Crystal; System; Functional; Remark; ΔE_diss(0 K) [eV]
vapor-phase elimination of atomic H from C2H3 to give C2H2; parent molecule: vinyl radical; ωB97M-V//ωB97X-D3(BJ); not checked against measurements; 1.53
reaction AlCl(NH2)2(g) → AlCl(NH2)(g) + NH2(g); -; r2SCAN-D4//ωB97X-D3(BJ); not checked against measurements; 4.31